DFT results

## CO on clean, adsorbate-free zinc-blende ZnS(110), coverage 0.82 per nm², intact
r2SCAN+rVV10 results
shortest bond from adsorbate C to surface Zn: 2.18 Å
largest change in C-O bond length on adsorption: -0.004 Å